DFT results

- Nb2NiGe2 (C2/m, No. 12): HSE12s theoretical energy gap 0.00 eV
- EuCl2 (europous chloride) (Pnma, No. 62), (010) slab, 8.8 Å film: DFT (PBEsol) ionization potential (IP) 3.58 eV
- BiSeBr (bismuth selenide bromide) (P6_3mc, No. 186), 2D sheet, 1 layer: r2SCAN+D3(BJ) (remark: doubtful) ionization potential (IP) 6.79 eV
- Co2Pd (P-62m, No. 189), neutral cobalt-on-palladium antisite defect, 36-atom cell, Pd-rich: MACE-MPA-0 (machine-learned potential) formation enthalpy -0.25 eV
- Zr4CO (P2/m, No. 10): SevenNet-l3i5 (machine-learned potential) Voigt–Reuss–Hill shear modulus 60.24 GPa, modulus of elasticity (Hill average) 158.7 GPa, polycrystalline Poisson's ratio ν (Hill average) 0.317, longitudinal sound velocity v_l (polycrystalline) 5.821 km/s, transverse elastic wave velocity in the polycrystal 3.014 km/s, Debye temperature from elastic wave velocities 395.4 K
- TaRh4Al5 (P4/mmm, No. 123), germanium incorporated on the aluminum sublattice (site 1 of 3), 1 in 20: MS-B86bl (remark: doubtful: it includes the strain energy of another functional's geometry) substitutional energy 1.71 eV
- Sr6ZnBi2 (P31m, No. 157), neutral strontium vacancy (4-fold site), 27-atom cell: r2SCAN meta-GGA mean radial displacement of the defect's first coordination shell (positive outward) 0.143 Å, maximum change in position of a host atom 0.652 Å
- Zr4NiGa (I422, No. 97): MACE-MPA-0 (machine-learned potential) bulk elastic modulus 101 GPa
- ZrV15C8S8 (P3m1, No. 156): r2SCAN meta-GGA density of states within about 0.4 eV of the Fermi energy 0.672 states/eV per atom
- Ti7Al (Fm-3m, No. 225), neutral titanium vacancy (next to 2 Al and 10 Ti), 32-atom cell, Ti-rich: HSE06 hybrid DFT (remark: doubtful: it includes the strain energy of another functional's geometry) formation enthalpy 2.22 eV
- Ti2CuH2 (I4/mmm, No. 139), (100) slab, 6.2 Å film: OFR2 theoretical energy gap 0.00 eV
- SiO2 (silicon(IV) oxide) (I-42d, No. 122), cadmium incorporated on the silicon sublattice, 1 in 16: DFT-LDA M_tot per cell 2 μ_B, largest single-site spin moment (m_max) 0.291 μ_B